First-principles data

Compound & Case & Theory & Remark & Thermochemical onset at 0 K [eV] \\
\hline
gas-phase ion-pair formation e⁻ + In(dmp) → In⁻ + dmp⁺ (rearranged) + e⁻ & dmp: 3-dimethylaminopropyl & PBE0-D3(BJ)//ωB97X-D3(BJ) & not checked against measurements; an atom's spin-orbit lowering may be too small & 7.04 \\
gas-phase ion-pair formation e⁻ + ScCl2(OMe) → ScCl(OMe)⁺ + Cl⁻ + e⁻ & - & ωB97M-V//ωB97X-D3(BJ) & not checked against measurements & 8.00 \\
gas-phase dissociative electron attachment e⁻ + Hf(EtCp)(NMe2) → Hf(EtCp) + NMe2⁻ & - & ωB97M-V//ωB97X-D3(BJ) & not checked against measurements; spin-contaminated & 3.40 \\
gas-phase dissociative ionization e⁻ + ZnH(tBu) → ZnH + tBu⁺ + 2 e⁻ & - & B2GP-PLYP-D3(BJ)//ωB97X-D3(BJ) & not checked against measurements & 9.24 \\
the gas-phase ion-pair formation e⁻ + PdCl → Pd⁺ + Cl⁻ + e⁻ & - & r2SCAN-D4//ωB97X-D3(BJ) & not checked against measurements & 7.98 \\
gas-phase dissociative ionization e⁻ + ZnMe(NEtMe) → Zn(NEtMe)⁺ + CH3 + 2 e⁻ & - & CCSD(T)//ωB97X-D3(BJ) & not checked against measurements & 10.64 \\
gas-phase dissociative ionization e⁻ + Ga(allyl)2 → Ga(allyl)⁺ + allyl + 2 e⁻ & - & CCSD(T)//ωB97X-D3(BJ) & not checked against measurements & 7.99 \\
the gas-phase dissociative ionization e⁻ + AlH(PH3) → AlH + PH3⁺ + 2 e⁻ & - & PBE0-D3(BJ)//ωB97X-D3(BJ) & not checked against measurements & 10.09 \\
gas-phase DI channel e⁻ + Si(O)HBr → 2e⁻ + SiOBr⁺ + H & - & CCSD(T)//ωB97X-D3(BJ) & not checked against measurements & 12.50 \\
the gas-phase ion-pair formation e⁻ + WO3 → WO2⁺ + O⁻ + e⁻ & - & ωB97M-V//ωB97X-D3(BJ) & not checked against measurements & 13.37 \\
the gas-phase dissociative electron attachment e⁻ + SnOF → SnO⁻ + F & - & PBE0-D3(BJ)//ωB97X-D3(BJ) & not checked against measurements & 2.35 \\
gas-phase DEA reaction MoClBr$_{2}$ + e⁻ → MoBr$_{2}$⁻ + Cl & - & PBE0-D3(BJ)//ωB97X-D3(BJ) & not checked against measurements & 1.33 \\